First-principles data

Zr2ZnAl [I4/mmm]
functional: HISS
N(E) within ~0.2 eV of EF: 0.599 states/eV per atom
Fermi velocity averaged over the Fermi surface: 4.287 10⁵ m/s

Pt2Se5Ta2Te3 [P3m1, no. 156], bromine incorporated on the selenium sublattice (BrSe) (site 5 of 5), 1/20 substitution
functional: LDA
N(E) within ~0.4 eV of EF: 0.442 states/eV per atom

Ti3SiGe2 [P63/mmc], Mn substituting for Ti (next to 6 Ge), 1 in 18
functional: HSE06
energy of substitution: 1.98 eV

Ir3NiSc4 [I4/mmm, no. 139], cobalt incorporated on the iridium sublattice (CoIr) (site 1 of 2), 1/12 substitution
functional: HSE06
N(E) within ~0.4 eV of EF: 0.321 states/eV per atom

FFeO4S [C2/c, no. 15], bromine incorporated on the oxygen sublattice (BrO) (site 1 of 2), 1/16 substitution
functional: r²SCAN
remark: not the ground state
d_avg (doped site to nearest atom): 2.187 angstrom
atomic volume change ΔΩ/Ω0: 10.32 %

Sn2TiS4TeSe [Cm]
functional: r²SCAN+rVV10
N(E) within ~0.4 eV of EF: 0.177 states/eV per atom

Ga8P3As4Sb [Pm]
functional: r²SCAN
a-axis lattice constant: 6.920 angstrom
b-axis length: 3.991 angstrom
c-axis lattice parameter: 13.23 angstrom

Hf5Ti2C7 [C2/m], P substituting for C (site 2 of 4), 1 in 21
functional: r²SCAN
energy of substitution: 0.74 eV

FeN2 [Pnnm, no. 58], zinc incorporated on the iron sublattice (ZnFe), 1/8 substitution
functional: vdW-DF2
energy of substitution: 0.80 eV

(110)-oriented CaPPt surface [Pmc2_1, no. 26], thickness t = 3.8 Å
functional: HISS
calculated minimum direct band gap: 1.164 eV

BaFeSi3, (100)-oriented slab, ≈8-Å-thick layer, indices in the ordered crystal's lattice basis
functional: LDA
magnetic moment: 0.19 Bohr magnetons per atom

Cs2SiH2F4 [C2/m], (010) surface, 5.9 Å film
functional: optB88-vdW
EA: 0.78 eV

La3Ir3Ga2 [P21/m], neutral Ga-on-Ir antisite (8-fold site), 32-atom cell
functional: PBEsol
N(E) within ~0.4 eV of EF: 0.673 states/eV per atom

AsFe5Sb3 [Imm2, no. 44]
functional: r²SCAN
N(E) within ~0.4 eV of EF: 0.705 states/eV per atom
spin polarization near EF: -38.60 %
largest single-site spin moment (m_max): 2.832 μ_B
mixing enthalpy with respect to Imm2 Fe5Sb4 and Imm2 Fe5As4: 22.63 meV atom⁻¹

GeInSbTe4 [R3m, no. 160]
functional: r²SCAN+rVV10
a-axis lattice constant: 4.257 angstrom
c-axis lattice parameter: 40.71 angstrom

Sc8BiSb5 [I-4], Pb substituting for Sb (site 1 of 2), 1 in 10
functional: MS2
remark: doubtful: it includes the strain energy of another functional's geometry
energy of substitution: 1.07 eV